{"formula": "Lu2FeIr5B2", "sg": "P4/mbm", "case": "(210) surface", "xc": "r2SCAN meta-GGA", "surface energy [J m-2]": 2.53}
{"formula": "rhombohedral K₂HF", "sg": "R-3m, rhombohedral", "case": "(10-14) slab", "xc": "r2SCAN meta-GGA", "surface energy [J m-2]": 0.19}
{"formula": "monoclinic Ga₂Al₂GeSb₂Te", "sg": "C2, monoclinic", "case": "(30-1) slab", "xc": "r2SCAN+rVV10", "surface energy [J m-2]": 0.74}
{"formula": "Cu6MgO8", "sg": "Fm-3m", "case": "(331) surface", "xc": "r2SCAN meta-GGA", "surface energy [J m-2]": 0.96}
{"formula": "tetragonal NaCu₄Cd₂ZnGa₄", "sg": "P4/mbm, tetragonal", "case": "(211) slab", "xc": "r2SCAN meta-GGA", "surface energy [J m-2]": 0.84}
{"formula": "Zr6GeSb", "sg": "P-4", "case": "(111) surface", "xc": "r2SCAN meta-GGA", "surface energy [J m-2]": 1.68}
{"formula": "cubic CeY₃N₄ (cerium yttrium nitride)", "sg": "Pm-3m, cubic", "case": "(100) slab", "xc": "r2SCAN meta-GGA", "surface energy [J m-2]": 1.04}
{"formula": "monoclinic NiPd₂Te₂ (nickel palladium telluride)", "sg": "P2₁/m, monoclinic", "case": "(10-2) slab, spin-paired calculation", "xc": "r2SCAN meta-GGA", "surface energy [J m-2]": 0.60}